Simulation summary

r2SCAN+rVV10 run on PuBr2Cl5 (space group C2/m) finished: Bader partial charge averaged over Pu sites = 2.23 e, Bader partial charge averaged over Br sites = 0.02 e, Bader partial charge averaged over Cl sites = -0.46 e